First-principles data

- α-RbN3, substitutional Na on the Rb site (Na(Rb)), site fraction 1/8: PET-OMAD-S (machine-learned potential) substitution energy 0.6 eV
- Sr2SiO4 [Fddd], substitutional Sn on the Si site (Sn(Si)), site fraction 1/6: r2SCAN substitution energy 5.3 eV
- Mo3WSe6Te2 [Cm], substitutional Br on the Se site (Br(Se)) (site 6 of 6), site fraction 1/12: N12 (remark: doubtful: it includes the strain energy of another functional's geometry) substitution energy 1.5 eV
- GaIn5P2Sb4 [P1], substitutional Sn on the In site (Sn(In)) (site 3 of 5), site fraction 1/10: LDA (remark: doubtful: it includes the strain energy of another functional's geometry) substitution energy 0.6 eV
- Ti5Te4 [I4/m], Cl substituting for Te, 1 in 12: PBEsol substitution energy 0.1 eV
- Ga2Zn3CdAg2S8 [P1], substitutional Te on the S site (Te(S)) (site 2 of 8), site fraction 1/16: optPBE-vdW (remark: doubtful: it includes the strain energy of another functional's geometry) substitution energy 1.1 eV
- Bi2SnGa2 [I4/mmm], substitutional Sb on the Bi site (Sb(Bi)), site fraction 1/10: HSE06 (remark: doubtful: it includes the strain energy of another functional's geometry) substitution energy 0.1 eV
- TaZrHf2S8 [Cm], substitutional Se on the S site (Se(S)) (site 6 of 8), site fraction 1/16: HSE06+D3(BJ) substitution energy 0.5 eV
- V2O5 [C2/m], Cl substituting for O (3-fold site), 1 in 20: r2SCAN substitution energy 2.3 eV
- α-PbO2-type stannic oxide, rhenium substituting for tin, site fraction 1/8: mBEEF (remark: doubtful: it includes the strain energy of another functional's geometry) substitution energy 2.3 eV
- ZnRuMnV [F-43m], substitutional Al on the Zn site (Al(Zn)), site fraction 1/8: PET-OMat-S (machine-learned potential) substitution energy -1.1 eV
- Sn2OF5 [C2/m], substitutional N on the O site (N(O)), site fraction 1/4: HSE06 (remark: doubtful: it includes the strain energy of another functional's geometry) substitution energy 5.1 eV
- InPd5Se [P4/mmm], substitutional S on the Se site (S(Se)), site fraction 1/4: PET-OMat-S (machine-learned potential) substitution energy 0.1 eV
- TaHf3S7Se [P3m1], substitutional Br on the S site (Br(S)) (site 4 of 7), site fraction 1/28: r²SCAN+D3(BJ) substitution energy -0.4 eV
- SnNbTi2 [P42/mmc], substitutional Zr on the Nb site (Zr(Nb)), site fraction 1/8: LDA (remark: doubtful: it includes the strain energy of another functional's geometry) substitution energy -0.2 eV
- Cu3Au5 [Cmmm], substitutional Ni on the Au site (Ni(Au)) (site 1 of 3), site fraction 1/20: MACE-MPA-0 (machine-learned potential) substitution energy 0.2 eV
- c-Zr3N4, substitutional F on the N site (F(N)), site fraction 1/16: r²SCAN+rVV10 substitution energy -0.9 eV
- MgCN2 [Pnma], S substituting for N (site 2 of 2), 1 in 16: SevenNet-0 (machine-learned potential) substitution energy 1.3 eV
- Si7C [I-42m], substitutional B on the C site (B(C)), site fraction 1/8: LDA (remark: doubtful: it includes the strain energy of another functional's geometry) substitution energy 0.2 eV
- monoclinic VInO4 [C2/m], substitutional Tl on the In site (Tl(In)) (site 1 of 2), site fraction 1/4: HSE06 substitution energy 2.8 eV
- Si8CGe7 [Pm], Al substituting for Si (site 3 of 8), 1 in 16: r2SCAN substitution energy 0.7 eV
- Al2MgSe4 [P-42m], substitutional In on the Al site (In(Al)), site fraction 1/8: r2SCAN substitution energy 0.8 eV
- Ti2SiAs3 [P-4m2], substitutional Hf on the Ti site (Hf(Ti)), site fraction 1/8: SevenNet-0 (machine-learned potential) substitution energy -0.1 eV
- MoP2 [Cmc21], substitutional Sb on the Mo site (Sb(Mo)), site fraction 1/12: r2SCAN substitution energy 5.3 eV
- NbNiAl2 [P4/mmm], Si substituting for Al, 1 in 16: SevenNet-0 (machine-learned potential) substitution energy -0.2 eV
- In2Al3P2As3 [Cm], S substituting for P (next to 4 Al), 1 in 6: LAK (remark: doubtful: it includes the strain energy of another functional's geometry) substitution energy 0.7 eV
- TiZr3S8, substitutional P on the S site (P(S)) (next to 1 Ti and 2 Zr) in a sheet, site fraction 1/24: r2SCAN (remark: doubtful) substitution energy 2.9 eV
- Si3CGe2 [P3m1], substitutional Sn on the Ge site (Sn(Ge)) (site 1 of 2), site fraction 1/8: PBEsol substitution energy 1.1 eV
- Ag2Au3Sr [P6/mmm], substitutional Cu on the Au site (Cu(Au)), site fraction 1/18: BEEF-vdW substitution energy 0.3 eV
- Y4SiAs2Se [I-4m2], substitutional P on the As site (P(As)) (site 2 of 2), site fraction 1/8: PBEsol substitution energy -0.2 eV
- Zr3Hf2S7Se3, substitutional Ti on the Hf site (Ti(Hf)) (next to 2 S and 4 Se) in a sheet, site fraction 1/4: PBEsol (remark: doubtful: it relaxed to a cell whose proportions differ from the given one's by over 8%) substitution energy 0.8 eV
- AuSb [R-3m], substitutional Sn on the Sb site (Sn(Sb)), site fraction 1/14: PBEsol substitution energy -0.2 eV